DFT results

At the DFT-r2SCAN level, a neutral vacancy on the N sublattice (V_N) in triclinic MnN8U4 (space group P-1, #2) (N-rich) shows a defect formation energy of 0.73 eV.
According to DFT-r2SCAN, a neutral vacancy on the N sublattice (V_N) in triclinic N4NaSi6 (space group P1, #1) (N-rich) has a defect formation energy of 4.37 eV.
According to DFT-r2SCAN, a neutral vacancy on the Zn sublattice (V_Zn) in tetragonal P2SiZn (space group P-4m2, #115) (Zn-rich) has a defect formation energy of 2.83 eV.
According to DFT-r2SCAN, a neutral vacancy on the Ni sublattice (V_Ni) in monoclinic ordered NiGe0.25Si0.75 (space group P21/m, #11) (Ni-rich) has a defect formation energy of 1.80 eV.
According to DFT-r2SCAN, a neutral vacancy on the Zn sublattice (V_Zn) in trigonal S18Zn19 (space group P3m1, #156) (Zn-rich) has a defect formation energy of -0.45 eV.
According to DFT-r2SCAN, a neutral vacancy on the Ba sublattice (V_Ba) in trigonal As14Au14Ba13 (space group P-3, #147) (Ba-rich) has a defect formation energy of 4.22 eV.
At the DFT-r2SCAN level, a neutral vacancy on the O sublattice (v_O) in rhombohedral NiO6V3 (space group R-3, #148) (O-rich) shows a defect formation energy of 4.64 eV.
At the DFT-r2SCAN level, a neutral N vacancy in PtTh2N2 (space group P-3m1) (N-rich) shows a defect formation energy of 1.88 eV.